First-principles data

When a vacuum-separated Hf0.5Zr0.5O2 (010) slab containing 6 cation planes and constructed from the non-centrosymmetric orthorhombic structure (space group Pca2_1) (polar axis c, Hf and Zr in alternate planes, with 2 HCl taken up on each face per 27 Å² cell) is calculated with HSE06 on r2SCAN+rVV10 geometries (remark: not checked against measurements; the bare film is only metastable), the total-energy change on adsorption per HCl added to the pristine slab (negative if stabilizing) is -1.655 eV.
We ran r2SCAN on HSE06 geometries on a cadmium–zinc defect pair (Cd_Ga–Zn_Ga) in wurtzite GaN (charge -1, spin 1/2, about C1 symmetry, nucleus: Cd with 4 N at 2.15 to 2.22 Å, part of the defect, 2.22 Å from the atom with the most spin) (remark: the isotropic part lacks core polarization) and found that its ¹¹¹Cd isotropic hyperfine coupling constant is 253 MHz and its b(¹¹¹Cd) [A∥ = a + 2b] is -35.1 MHz.
We ran DD-r2SCAN on Pb on Cd's site in zinc-blende CdTe (F-43m) (net spin 1 μB at charge +1 and 0 μB at charge 0) and found that its E(+/0) - E_VBM is 0.56 eV and its E_CBM - E(+/0) is 1.24 eV.
When a C atom (in C12H30N3Ti; bonded to 2 H, N and C; one of 6 alike) of the adsorbed product of the step O-H* + Ti(NEt2)4 → O-Ti(NEt2)3* + HNEt2 on hydroxylated anatase TiO2(001), with 4.7 terminal OH per nm² (coverage 0.78 per nm²) is calculated with HSE06 ΔSCF on r2SCAN+rVV10 geometries (remark: not checked against measurements; the real surface's full reconstruction is left out; the product may have lower forms), the core-level C 1s binding-energy shift (relative to C bonded to 2 H, N and C in gaseous Ti(NEt2)4) is -0.03 eV.
We ran r2SCAN+rVV10 on the reaction N-InMe2* + N2H4 → N-InMe(NHNH2)* + CH4 (co-reactant's ligand exchange; following N-H* + InMe3 → N-InMe2* + CH4; the grafted In is bonded to one N and two NH2 of the surface) on (0001) face of β-Si3N4 bearing 6.0 NH2 and 6.0 NH per 100 Å² (1.50 nm² cell) (remark: other bonds change too) and found that its zero-point energy correction to the activation barrier from the adsorbed state is -0.15 eV.
When a Si atom (bonded to 2 O at 1.61 to 1.62 Å, 1 N at 1.70 Å and 1 Si at 2.33 Å; bonded to the added N; 1.3 Å into the amorphous SiO2 from the interface) at a Si dangling bond (backed by two O and one Si) with added NH2 (charge 0; 1.7 Å into the amorphous SiO2 from the interface) in a stack of SiO2 on Si(110) is calculated with PBEsol ΔSCF on HSE06 geometries (remark: atoms' shifts narrowly missed their lab check; one small model of the interface; the frozen core made Si's shifts 12% too large in test molecules; includes this model's interface dipole), the Si 2p BE shift (zero at the mean line inside defect-free Si) is 1.85 eV, the initial-state (IS) core-level shift ΔEIS of Si 2p, with the mean binding energy inside the defect-free silicon taken as zero is 0.59 eV and the final-state contribution to the Si 2p core-level shift relative to the mean line inside defect-free Si is 1.26 eV.
When an O atom (bonded to 1 In and 3 Zn; to 1 In and 2 Zn without the defect; 2.28 Å from the defect) at interstitial H (charge -1; as H on metal; nearest metals Zn at 1.6 Å, In at 1.9 Å, Zn at 2.1 Å, Zn at 2.6 Å and Zn at 3.2 Å) in amorphous In-Zn oxide (In:Zn = 1:2) is calculated with HSE06 on r2SCAN geometries (remark: such values missed their lab check; a learned potential made the glass; usually not the lowest form at this charge), the ¹⁷O QCC (C_Q) is 3.93 MHz.
When a Ga atom (bonded to 5 O; to 4 O without the defect; 3.98 Å from the defect) at an O vacancy with one H 3.5 Å away (charge -1; as H on metal; the missing O was bonded to 1 In and 3 Zn; the metals nearest to the vacant site are In at 1.6 Å, In at 1.8 Å, Zn at 2.0 Å, Zn at 3.6 Å and In at 3.9 Å) in a-InGaZnO4 cooled at a rate of 270 × 10¹² K/s is calculated with HSE06 on r2SCAN geometries (remark: such values missed their lab check; a learned potential made the glass; metals trap two of the electrons, and in HSE06 such forms are almost never as stable as charge +1; includes a lasting rearrangement of the glass; the sign means little, as η is near 1), the ⁷¹Ga NMR quadrupolar coupling parameter C_Q is 20.3 MHz.
When As on Si's site next to C on O's site in α-quartz SiO2 (P3221) (net spin 2 μB at charge +3 and 1 μB at charge +2, in a metastable form at charge +2) is calculated with hybrid DFT (HSE06) (remark: it has rearranged away from the named sites; one charge is never the lowest (negative U); the same atoms are lower as another defect; the spin is unsure; the pair isn't bound at some charges; an unsure charge correction; such values missed their lab check), the relaxation energy in charge state +3, from the equilibrium geometry of charge state +2 is 1.33 eV, the S (q = +3, from the q = +2 geometry) is 47, the effective vibrational energy ħΩ of the charge +3 state along the +3/+2 configuration coordinate is 23 meV, the relaxation energy in charge state +2, from the equilibrium geometry of charge state +3 is 1.63 eV, the S (q = +2, from the q = +3 geometry) is 46 and the effective vibrational energy ħΩ of the charge +2 state along the +3/+2 configuration coordinate is 30 meV.
We ran r2SCAN+rVV10//rev-vdW-DF2 on Al(CH3CH(CH2)CH3)2(acac) adsorbed on Al/Ru-terminated RuAl(110) (acac: acetylacetonate) (remark: the same calculation in rev-vdW-DF2 missed its lab check on binding energies; the slab's lower magnetic state isn't used) and found that its harmonic-oscillator adsorption free energy at 10 Pa, 200 °C is -1.30 eV, its harmonic-oscillator adsorption free energy at 10 Pa, 300 °C is -0.92 eV and its harmonic-oscillator adsorption free energy at 10 Pa, 400 °C is -0.56 eV.
When the [Pt(C2H6NO)(H2O)2]⁺ cation in water (square planar, singlet, ligand bound by 1 alcohol O and 1 amine N; ligand, in any protonation state: ethanolamine) is calculated with B3LYP-D4/C-PCM with 12 explicit outer waters, the average Pt–O_alc distance is 2.008 angstrom, the mean Pt–N_amine distance is 2.028 angstrom, the ⟨r(Pt–OH2)⟩ is 2.094 angstrom, the number of H-bonds donated by the solute to the outer waters is 6 and the hydrogen-bond number NHB (donor: outer waters, acceptor: solute) is 4.
When an O atom (bonded to 3 In and 1 Ga at 1.92 to 2.29 Å) in amorphous ternary oxide containing indium and gallium in a mole ratio of 2 to 1 (defect-free, quenched sample 5) is calculated with LAK on r2SCAN geometries (remark: such values missed their lab check; a learned potential made the glass), the ¹⁷O QCC (C_Q) is -2.86 MHz.
When orthorhombic LiIr3 (#44) is calculated with r2SCAN + Boltzmann transport (remark: this method missed its lab check), the electrical resistivity due to phonon scattering at 373 K, current along a is 11.7 μΩ cm, the ρph along the b axis at 373 K is 29.5 μΩ cm, the electron-phonon resistivity at 373 K along [001] is 21.8 μΩ cm and the orientationally averaged phonon-limited resistivity at 373 K is 18.1 μΩ cm.
When the etch step (*NH)(*O)Si(OH)2 + H2O(g) + H2O(g) → (*O)Si(OH)3 + *NH2 + H2O(g) (H2O breaking the Si-N back bond, with a second H2O as the proton's relay; once the site has reacted with 1 H2O) on NH2/OH/NH-terminated a-Si2N2O (1.7, 3.4 and 3.4 groups/nm², respectively) (at the Si that starts bonded to O at 1.62, O at 1.63, O at 1.66 and N at 1.71 Å, whose 1.71 Å bond breaks, 1.18 nm² cell) is calculated with r2SCAN+rVV10 (remark: not checked against measurements; one patch of a glass that a learned potential made; one site of one small amorphous model; the surface is metastable, as it has a lower form), the co-adsorption energy of the two reactant molecules (negative if bound) is -1.59 eV.
We ran r2SCAN+rVV10 on the etch step H2O2(g) → H2O (near the surface, with no covalent bond to it) + O (on a further Si and a further Si), with the surface's Si-Si parted (the first reaction of H2O2 near the Si-Si dimer bond of (*Si)2(*SiH)SiH; biaxially strained by -2%) on (2×1) Si(100) with one hydrogen atom chemisorbed on each atom of the surface dimers (1.14 nm² cell) and found that its Δμ⊥ per cell (initial surface → TS, outward positive) is -0.13 e Å and its outward dipole moment of the cell with the products adsorbed, relative to the unreacted surface is 0.05 e Å.
We ran HSE06 ΔSCF on HSE06+D3(BJ) geometries on a Hf atom (bonded to 6 O at 2.06 to 2.36 Å; 2.1 Å from the defect's centre; 5.4 Å into the amorphous HfO2 from the interface) at an O vacancy (charge 0; 6.2 Å into the amorphous HfO2 from the interface) in a stack of amorphous HfO2 on monolayer WS2 (remark: atoms' shifts narrowly missed their lab check; one small model of the interface; the frozen core made Hf's shifts 21% too large in test molecules) and found that its Hf 4f CLS vs. mean BE inside defect-free a-HfO2 is -0.53 eV.
We ran RPBE on rescaled r2SCAN geometries on one C atom captured by the Si monovacancy in orthorhombic TiSi2 (#63) (the lowest of the inequivalent Si sites, C next to 2 Si and 2 Ti, including the vacancy's formation, C taken from CH4 with release of H2, removed Si referred to the pure element) (remark: not checked against measurements) and found that its energy of solution ΔE_sol (ZPE not included) is 3.43 eV and its ZPE-corrected solution energy (ZPE from r2SCAN) is 2.85 eV.
We ran DD-PBE0 on HSE06 geometries on a lanthanum–magnesium defect pair (La_Hf–Mg_Hf) in orthorhombic HfO2 (#29) (charge 0, spin 1/2, about C1 symmetry, nucleus: La with 8 O at 2.19 to 2.99 Å, part of the defect, 4.04 Å from the atom with the most spin) (remark: the electron may be partly the host's own) and found that its net unpaired spin inside the atomic Voronoi polyhedron is 0.000 electrons.
We ran TASK on r2SCAN geometries on the F-43m GaAs host with antimony incorporated at 3.12% of the arsenic lattice positions (6.9×10²⁰ cm⁻³) (periodic array of neutral dopants, at the undoped r2SCAN lattice, no spin-orbit coupling) (remark: the same calculation in HSE06 missed its lab check) and found that its calculated Eg(doped) − Eg(undoped), taken between host-like band edges is -0.031 eV.
When Bi_Ta substitutional defect in amorphous Ta50Si20N30 (mean over sites) is calculated with RPBE on r2SCAN geometries (remark: not checked against measurements; a learned potential made the glass; some hops end in hardly any well; some hops differ from the host atom's; only 2 sites gave a value; sites were chosen for an easy hop of the host's atom), the vacancy-hop activation energy relative to Ta self-diffusion (migration barrier difference minus binding energy) is -2.18 eV.
When the reaction IrF6* + Al* → IrF5* + AlF* on Al/Ir-terminated IrAl(110) precovered with 3.9 Al per nm² (1.02 nm² cell) is calculated with rev-vdW-DF2 (remark: the saddle is mainly another motion than the bond's breaking; further bonds break past the saddle), the transition-state Ir–F bond length for the bond being broken is 2.16 angstrom, the F–Al distance in the transition state, forming bond is 4.69 angstrom, the modulus of the imaginary harmonic frequency of the transition structure on a rigid slab is 161 cm^-1, the net charge on the adsorbate at the saddle point (Bader partitioning) is -2.48 e and the zero-point energy correction to the forward activation energy is -0.02 eV.
When an O atom (bonded to 3 In; 3.04 Å from the defect) at an O vacancy with one H 3.8 Å away (charge -1; as H on metal; the missing O was bonded to 3 In; the metals nearest to the vacant site are In at 1.8 Å, In at 1.9 Å, In at 2.2 Å, In at 3.5 Å and In at 3.5 Å) in amorphous In2O3 is calculated with DFT (r2SCAN) (remark: such values missed their lab check; a learned potential made the glass; it may ionize in a larger cell; metals trap two of the electrons, and in HSE06 such forms are almost never as stable as charge +1), the ¹⁷O QCC (C_Q) is 5.24 MHz and the quadrupolar asymmetry is 0.17.
When platinum replacing gallium in zinc-blende GaAs (#216) (charge -2, spin 1/2, about Cs symmetry, nucleus: Ga with 4 As at 2.42 to 2.47 Å, 3.89 Å from the atom with the most spin) is calculated with hybrid DFT (HSE06) (remark: the isotropic part lacks core polarization), the gallium-69 hyperfine parameter along the principal axis of weakest coupling is 110 MHz, the intermediate-magnitude principal value of the ⁶⁹Ga hyperfine tensor is 111 MHz and the principal value of A(⁶⁹Ga) with the greatest magnitude is 123 MHz.
When polar orthorhombic Hf0.5Zr0.5O2 (space group Pca2_1) with 6.25% of the cations replaced by La and 3.12% by W (stress-free, one quasi-random Zr15Hf14La2WO64 cell) is calculated with r2SCAN+rVV10, the direction-averaged clamped-strain static permittivity is 25.2, the εa at fixed strain (static, long axis) is 21.7, the strain-clamped static dielectric constant εbb is 27.8 and the static dielectric constant parallel to the polarization axis c at constant strain is 26.3.